First-principles data

Task: estimate the DFT-HSE06 result for Pb replacing In in La4InTe3 in I4/mmm (1/4 substitution).
Answer: mean density of states in a window of roughly ±0.4 eV centred on E_F 0.346 states/eV per atom

Q: What does r2SCAN+rVV10 give for the (11-20) surface of CdZn2Se2Te in P3m1 (4.2 Å film)?
A: The surface energy per unit area is 0.38 J/m².